DFT results

We ran r2SCAN meta-GGA on LuScNAs in P21/m (2 + 2 superlattice) and found that its heat of formation is -1.64 eV per atom.

We ran MS-PBEl on PdNiCaGeSi in P4/nmm, No. 129 (1 + 1 superlattice) (remark: doubtful: it includes the strain energy of another functional's geometry) and found that its heat of formation is -0.65 eV per atom.

We ran HSE06 hybrid DFT on GaInZrTa in P4mm, No. 99 and found that its heat of formation is -0.26 eV per atom.

When In<sub>4</sub>AgNi in P4/mbm, No. 127 (2 + 2 superlattice) is calculated with DFT-LDA (remark: doubtful: it includes the strain energy of another functional's geometry), the heat of formation is -0.08 eV per atom.

When Zn<sub>2</sub>FeMnZr<sub>4</sub> in P4/mmm, No. 123 (1 + 1 superlattice) is calculated with AM05, the heat of formation is -0.22 eV per atom.

We ran r2SCAN meta-GGA on SnIr<sub>2</sub>Ge in Pbcm, No. 57 (2 + 2 superlattice) and found that its heat of formation is -0.32 eV per atom.

When In<sub>2</sub>NaKAs<sub>2</sub> in P2<sub>1</sub>/m, No. 11 (2 + 2 superlattice) is calculated with SevenNet-0 (machine-learned potential), the heat of formation is -0.41 eV per atom.

When NaCuMnSe2 in P3m1 is calculated with r2SCAN meta-GGA, the heat of formation is -0.85 eV per atom.

When Cu<sub>2</sub>MoTaTi<sub>2</sub> in P4mm, No. 99 (1 + 1 superlattice) is calculated with SevenNet-l3i5 (machine-learned potential), the heat of formation is -0.18 eV per atom.

When WMoZr<sub>2</sub>Se<sub>8</sub> in Pm, No. 6 (2 + 2 superlattice) is calculated with rVV10, the heat of formation is -0.76 eV per atom.

When AlLaTe<sub>2</sub> in Pm, No. 6 is calculated with DFT (PBEsol), the heat of formation is -1.07 eV per atom.

When InAlCu<sub>2</sub>V<sub>2</sub> in P4/nmm, No. 129 (2 + 2 superlattice) is calculated with OFR2 (remark: doubtful: it includes the strain energy of another functional's geometry), the heat of formation is -0.08 eV per atom.

We ran DFT (PBEsol) on CoNi3Se2S2 in Cmm2 (1 + 1 superlattice) and found that its heat of formation is -0.36 eV per atom.

When Bi<sub>2</sub>CoY in P4/nmm, No. 129 is calculated with DFT (PBEsol), the heat of formation is -0.41 eV per atom.

We ran DFT (PBEsol) on HgBiAs in R3m and found that its heat of formation is 0.08 eV per atom.

We ran PET-OMat-S (machine-learned potential) on ScCuSi in Pnma and found that its heat of formation is -0.66 eV per atom.

We ran rSCAN on AgPN<sub>2</sub> in I-42d, No. 122 (remark: doubtful: it includes the strain energy of another functional's geometry) and found that its heat of formation is -0.13 eV per atom.

We ran RPA@r²SCAN on ZnPt<sub>2</sub>Ni in P4/mmm, No. 123 and found that its heat of formation is -0.38 eV per atom.

We ran DFT (PBEsol) on Pd<sub>2</sub>Lu<sub>2</sub>Li<sub>2</sub>SiGe in R3m, No. 160 (1 + 1 superlattice) and found that its heat of formation is -0.74 eV per atom.

We ran DFT-LDA on Ru<sub>3</sub>WTi<sub>2</sub>Ta<sub>2</sub> in P4/mmm, No. 123 (4 + 4 superlattice) (remark: doubtful: it includes the strain energy of another functional's geometry) and found that its heat of formation is -0.41 eV per atom.

When Cr4Fe2AlGa in Pmmm (1 + 1 superlattice) is calculated with SOGGA (remark: doubtful: it includes the strain energy of another functional's geometry), the heat of formation is -0.11 eV per atom.

We ran r2SCAN meta-GGA on Hg<sub>2</sub>CuBS<sub>4</sub> in I-4, No. 82 and found that its heat of formation is -0.31 eV per atom.

When Au<sub>2</sub>VTa<sub>5</sub> in P-4m2, No. 115 is calculated with DFT (PBEsol), the heat of formation is -0.06 eV per atom.

In the lab, AlAu2 (γ) shows a formation enthalpy of -104.7 kJ/mol. We ran DFT (PBEsol) on MoSi2-type AlAu<sub>2</sub> and found that its heat of formation is -0.36 eV per atom.